Calculated properties

According to r2SCAN+rVV10, a shorted capacitor of polar (Pca21) Hf0.5Zr0.5O2 (001) between RuAl(110) electrodes (8 cation planes thick, ordered alloy, CsCl-type RuAl strained to fit the film, abrupt single-domain model, polarization counted from cubic fluorite, with 1/2 O removed and 1/2 F added for each outermost cation at its top interface, polarized toward the top interface) (remark: not checked against measurements) has a polarisation perpendicular to the film for its central atomic structure at E = 0, relative to Fm-3m fluorite of 59.7 μC cm⁻², an electric displacement D at the film center of 61.2 μC cm⁻², an out-of-plane strain at the film center relative to bulk with the same in-plane lattice parameters of -0.3 % and a mean bulk cation–anion polar displacement along the out-of-plane direction of 0.29 angstrom.

According to rev-vdW-DF2//r2SCAN+rVV10, the reaction Fe(hfac)* + F* + Hhfac(g) → Fe(hfac)2* + HF(g) at a top Fe atom (originally bonded to 5 F) on five-coordinate site of FeF3(01-12) (1.33 nm² surface cell) (remark: not checked against measurements; a state may be metastable; crowded by its periodic images) has a ΔE_uptake of the ligand of 1.24 eV.

At the r2SCAN+rVV10 on rescaled r2SCAN geometries level, Cl at a vacancy trap site in cubic Ag (Fm-3m, no. 225) (vacancies in thermal equilibrium, Cl2 partial pressure of 1 bar, neglecting compound formation) (remark: not checked against measurements; beyond the dilute limit, so only a formal value) shows a log10 of the chlorine solubility (atoms per host atom) at 100 °C of -1.9.

According to harmonic transition-state theory on r2SCAN+rVV10//rev-vdW-DF2, the reaction IrCl3* → IrCl2* + Cl* on Ir(111) precovered with 7.8 CO per nm² (1.03 nm² cell) (remark: the same calculation in rev-vdW-DF2 missed its lab check on clean surfaces' barriers; the layer rearranges into a higher form than its reference, and a lower one may exist; may be too fast, as any rise to the separated fragments isn't counted) has a log10(k1/s⁻¹), forward step, T = 200 °C of 7.0, a log10(k1/s⁻¹), forward step, T = 300 °C of 8.0, a log10(k1/s⁻¹), forward step, T = 400 °C of 8.6 and a log10 of the reactive sticking coefficient at 300 °C, neglecting site blocking by the layer of 0.0.

According to LAK on r2SCAN geometries, GaAs (space group F-43m) doped with 6.9×10²⁰ cm⁻³ Ca occupying 3.12% of the Ga sublattice (periodically doped with neutral impurities, r2SCAN cell parameters from before doping, excluding SOC) (remark: not checked against measurements) has a conduction band energy at the L point with respect to the CBM in the pristine host of 0.269 eV and a change in L-valley energy upon doping, measured from the conduction band edge of 0.024 eV.

At the DFT-r2SCAN level, an interstitial W atom in luzonite Ga3AlAs4 (P-43m, no. 215) (alloy with ordered site occupancies) shows a distance between W and its nearest neighbor Ga in the +2 charge state of 2.57 angstrom, a distance between W and its nearest neighbor Ga in the +1 charge state of 2.58 angstrom and a distance between W and its nearest neighbor Ga in the 0 charge state of 2.54 angstrom.

According to BEEF-vdW on rescaled rev-vdW-DF2 geometries, substitutional H at the Si site 3.8 Å below the Co/Si-terminated CoSi2(110) surface (remark: the same calculation in rev-vdW-DF2 missed its lab check on pure metals) has a H-for-Si substitution energy vs. ½ H2(g) and bulk Si of 2.00 eV.

According to optB88-vdW//rev-vdW-DF2, CO-covered Rh(100) (surface cell area 1.16 nm²) has a ΔE_ads per adsorbate (mean, 12.0 nm^-2, negative = exothermic) of -1.85 eV and a ΔE_ads per adsorbate (mean, 13.8 nm^-2, negative = exothermic) of -1.73 eV.

At the rev-vdW-DF2 level, the band of the Mo-O stretch of O bonded to Mo (one mode per cell) at the reacting site after the step MoO2Cl* → MoO2* + Cl* (earlier: MoO2Cl2 dissociates at its bond to Cl) on p(2×2) buckled-dimer reconstruction of clean Ge(100) (cell area 1.3 nm²) (remark: not checked against measurements; the product may have lower forms) shows an infrared intensity per cell for polarization perpendicular to the surface of 3.4 km/mol.

At the DFT-r2SCAN level, a Cd dopant on a N site in tetragonal titanium tantalum nitride (TiTaN2) (I4_1/amd, no. 141) (alloy with ordered site occupancies) (remark: not checked against measurements) shows a solution energy of Cd relative to bulk Cd and N2 of 9.94 eV.

At the DFT-HSE06 level, Zn on Hf's site in HfZrO4 (Pc) (net spin 1 μB at charge -1 and 0 μB at charge -2) (remark: one charge is never the lowest (negative U)) shows a total mass-weighted distortion ΔQ (-1/-2) of 3.03 amu^½ Å and a largest single-atom relaxation between charge states -1 and -2 of 0.21 angstrom.

At the HISS level, a vanadium dopant on a La site in hexagonal La2O3 (net spin moment: 0 μB for charge +2, 1 μB for charge +1) (remark: this method missed its lab check) shows an ε(+2/+1) − Ev of 2.55 eV and an Ec − ε(+2/+1) of 3.35 eV.

At the ωB97M-V//ωB97X-D3(BJ) level, the product-side complex on the gas-phase ligand-exchange pathway from WH3F3 + BH3 to WH4F2 + BH2F (total electron spin 0) (remark: not checked against measurements) shows a ΔH_298 with respect to the isolated reactants of -106.7 kJ/mol.

According to rev-vdW-DF2//r2SCAN+rVV10, the reaction PH2* → PH* + H* (decomposition of an adsorbed fragment; the group's H moves to a surface Si atom that is bonded to its site) at the two atoms of one dimer (Si-PH2 and bare Si) on otherwise H-covered 3C-SiC(001)-2×1 (1.52 nm² cell) (remark: not checked against measurements; the reference surface relaxed to a lower form) has an energy of reaction of -0.28 eV.

According to r2SCAN on HSE06 geometries, Ca on Ga's site next to Si on Ga's site in beta-Ga2O3 (C2/m) (charge +1, spin 1/2, on the Ga site with 4 O at a mean 1.84 Å and the Ga site with 6 O at a mean 2.00 Å, about C1 symmetry, nucleus: Ga with 4 O at 1.81 to 1.91 Å, 1.91 Å from the atom with the most spin) (remark: the isotropic part lacks core polarization; in a test radical the isotropic part was over 25% off the all-electron value) has an isotropic hf interaction constant a of ⁶⁹Ga of -75.3 MHz and a ⁶⁹Ga anisotropic hyperfine parameter b (A∥ = a + 2b) of 1.37 MHz.

According to ωB97M-V/SMD//B3LYP-D4, the first transition state in the aqueous oxidation of the Si-C bond of Si(OH)F2-CH3 (a cluster model of a low-k organosilicate) by H2O2 with F⁻ (3 further explicit waters, etchant at 1 mol/L, its parts already together, multistep oxidation; at this point: Si-O forms and H transfer) has a Wiberg index of the scissile Si–C bond to the leaving group of 0.79, an IAO net charge q(Si) of the central atom of 1.88 e, an IAO partial charge of the leaving carbon atom of -0.94 e and a Wiberg bond index (WBI) for the incipient Si–O bond of 0.30.